{"formula": "orthorhombic Be1 O3 Zn2", "sg": "Cmc2_1, no. 36", "xc": "HSE06 with spin-orbit coupling where it matters, averaged at 300 K, over all directions", "⟨mh*⟩ (HSE06) [m_e]": 1.90}
{"formula": "tetragonal In2 Se1 Sn1", "sg": "I-42d, no. 122", "xc": "HSE06 with spin-orbit coupling where it matters, averaged at 300 K, over all directions", "⟨mh*⟩ (HSE06) [m_e]": 0.60}
{"formula": "tetragonal Ag2 Be1 Se4 Sn1", "sg": "I-42m, no. 121", "xc": "HSE06 with spin-orbit coupling where it matters, averaged at 300 K", "⟨mh*⟩ (HSE06) [m_e]": 0.52}
{"formula": "rhombohedral K1 O3 Rb1 Sn2", "sg": "R-3m, no. 166", "xc": "HSE06 with spin-orbit coupling where it matters, averaged at 300 K, over all directions", "⟨mh*⟩ (HSE06) [m_e]": 0.249}
{"formula": "ZnIn4P4S", "sg": "R3m", "case": "carriers: holes", "xc": "HSE06 with spin-orbit coupling where it matters, averaged at 300 K, over all directions", "⟨mh*⟩ (HSE06) [m_e]": 0.68}
{"formula": "tetragonal ZrOS", "sg": "P4/nmm", "xc": "HSE06 with spin-orbit coupling where it matters, averaged at 300 K, over all directions", "⟨mh*⟩ (HSE06) [m_e]": 0.60}
{"formula": "rhombohedral Bi3 In1 Se6", "sg": "R3m, no. 160", "xc": "HSE06 with spin-orbit coupling where it matters, averaged at 300 K, over all directions", "⟨mh*⟩ (HSE06) [m_e]": 0.37}
{"formula": "monoclinic B1 P2 Rb3", "sg": "C2/c, no. 15", "xc": "HSE06 with spin-orbit coupling where it matters, averaged at 300 K, over all directions", "⟨mh*⟩ (HSE06) [m_e]": 2.66}
{"formula": "KGaSb4", "sg": "Pnma", "xc": "HSE06 with spin-orbit coupling where it matters, averaged at 300 K, over all directions", "⟨mh*⟩ (HSE06) [m_e]": 0.39}
{"formula": "tetragonal silver aluminum telluride (AgAlTe2)", "sg": "I-42d, no. 122", "xc": "HSE06 with spin-orbit coupling where it matters, averaged at 300 K, over all directions", "⟨mh*⟩ (HSE06) [m_e]": 0.53}
{"formula": "orthorhombic As1 Sb1 Se3", "sg": "Pnma, no. 62", "case": "carriers: holes", "xc": "HSE06 with spin-orbit coupling where it matters, averaged at 300 K, over all directions", "⟨mh*⟩ (HSE06) [m_e]": 0.90}
{"formula": "trigonal Br1 Ge1 I1", "sg": "P-3m1, no. 164", "xc": "HSE06 with spin-orbit coupling where it matters, averaged at 300 K", "⟨mh*⟩ (HSE06) [m_e]": 2.00}
{"formula": "trigonal Cd5 S1 Te4", "sg": "P3m1, no. 156", "xc": "HSE06 with spin-orbit coupling where it matters, averaged at 300 K, over all directions", "⟨mh*⟩ (HSE06) [m_e]": 0.35}
{"formula": "alpha-silver orthovanadate", "xc": "HSE06 with spin-orbit coupling where it matters, averaged at 300 K, over all directions", "⟨mh*⟩ (HSE06) [m_e]": 1.33}
{"formula": "monoclinic Be2 Te3 Zn1", "sg": "Cc, no. 9", "xc": "HSE06 with spin-orbit coupling where it matters, averaged at 300 K, over all directions", "⟨mh*⟩ (HSE06) [m_e]": 0.43}
{"formula": "monoclinic Al1 Ga2 Te3", "sg": "C2/m, no. 12", "xc": "HSE06 with spin-orbit coupling where it matters, averaged at 300 K, over all directions", "⟨mh*⟩ (HSE06) [m_e]": 0.76}
{"formula": "orthorhombic copper barium tin selenide (BaCu2SnSe4)", "sg": "Ama2, no. 40", "xc": "HSE06 with spin-orbit coupling where it matters, averaged at 300 K", "⟨mh*⟩ (HSE06) [m_e]": 1.06}
{"formula": "In3AsP2", "sg": "Imm2", "case": "carriers: holes", "xc": "HSE06 with spin-orbit coupling where it matters, averaged at 300 K, over all directions", "⟨mh*⟩ (HSE06) [m_e]": 0.455}
{"formula": "βII-lithium orthovanadate", "case": "carriers: both", "xc": "HSE06 with spin-orbit coupling where it matters, averaged at 300 K, over all directions", "⟨mh*⟩ (HSE06) [m_e]": 4.57}
{"formula": "ScInTe3", "sg": "Cmc21", "xc": "HSE06 with spin-orbit coupling where it matters, averaged at 300 K", "⟨mh*⟩ (HSE06) [m_e]": 0.38}
{"formula": "rhombohedral Cd1 I4 Sn1", "sg": "R-3m, no. 166", "xc": "HSE06 with spin-orbit coupling where it matters, averaged at 300 K", "⟨mh*⟩ (HSE06) [m_e]": 1.14}
{"formula": "defect chalcopyrite ZnGa2Te4", "sg": "I-4", "xc": "HSE06 with spin-orbit coupling where it matters, averaged at 300 K, over all directions", "⟨mh*⟩ (HSE06) [m_e]": 0.53}
{"formula": "In3GaP4", "sg": "P-43m", "xc": "HSE06 with spin-orbit coupling where it matters, averaged at 300 K", "⟨mh*⟩ (HSE06) [m_e]": 0.58}
{"formula": "Sn3S4", "sg": "C2/m", "xc": "HSE06 with spin-orbit coupling where it matters, averaged at 300 K", "⟨mh*⟩ (HSE06) [m_e]": 0.40}